DFT results

CoRh2In (Fm-3m, cubic) by PBEsol => magnetic moment 0.75 μB per atom
LaCo2B2 (I4/mmm), at 6 GPa by LDA => mean atomic volume 12.1 Å^3/atom